First-principles data

crystal; symmetry; method; result
Y₂Pd₃PtAl₂; No. 156; r2SCAN meta-GGA; (ρλ)_max (worst transport axis) 19.0 ×10⁻¹⁶ Ω m²
BaSrGa₂Al₂; No. 99; r2SCAN meta-GGA; (ρλ)_max (worst transport axis) 250 ×10⁻¹⁶ Ω m²
Co₂IrAl₄; No. 166; r2SCAN meta-GGA; (ρλ)_max (worst transport axis) 28.2 ×10⁻¹⁶ Ω m²
Sc₄Nb₂In₃C₃; No. 15; r2SCAN meta-GGA; (ρλ)_max (worst transport axis) 89.5 ×10⁻¹⁶ Ω m²
copper dialuminide (CuAl₂); No. 141; r2SCAN meta-GGA; (ρλ)_max (worst transport axis) 15.7 ×10⁻¹⁶ Ω m²
SrAu₂Ge₂; No. 129; r2SCAN meta-GGA; (ρλ)_max (worst transport axis) 25.1 ×10⁻¹⁶ Ω m²
BaCa₂Au₂; No. 36; r2SCAN meta-GGA; (ρλ)_max (worst transport axis) 34.3 ×10⁻¹⁶ Ω m²
YCr₂Si₂; No. 139; r2SCAN meta-GGA; (ρλ)_max (worst transport axis) 25.8 ×10⁻¹⁶ Ω m²
Mn₂Rh₃Si; No. 65; r2SCAN meta-GGA; "(ρλ)_max (worst transport axis) 30.5 ×10⁻¹⁶ Ω m²; degree of spin polarization of the current 23 %"
Ca₈BiAs₅; No. 82; r2SCAN+rVV10; (ρλ)_max (worst transport axis) 40.7 ×10⁻¹⁶ Ω m²
La₆SiSe₂S₃; No. 12; r2SCAN+rVV10; (ρλ)_max (worst transport axis) 34.8 ×10⁻¹⁶ Ω m²
Sc2CrMn3; P63/mmc; r2SCAN meta-GGA; (ρλ)_max (worst transport axis) 36.4 ×10⁻¹⁶ Ω m²